Computed values

PBEsol gives Sr2Pb2S2TeSe [Pm, no. 6] an alloy formation enthalpy from the R3m parent compounds SrPbSSe and SrPbSTe of 12.08 meV/atom.